crystal & space group & system & theory & result \\
\hline
CaYAuSi$_{3}$ (calcium yttrium gold silicide) & #69 & 197Au Mössbauer spectrum & DFT (r2SCAN) & quadrupole splitting (Au) 2.73 mm/s; field gradient Vzz (Au) 25.8 ×10²¹ V/m²; field gradient's asymmetry (Au) 0.02 \\
C$_{12}$H$_{14}$IN$_{6}$O$_{2}$S & #2 & - & r2SCAN+rVV10 & volume 10.5 Å³ per atom \\